Task: estimate the HSE06 result for the Nb 3d5/2 core level of lithium niobite (NbLiO2).
Answer: BE relative to the VBM 203.48 eV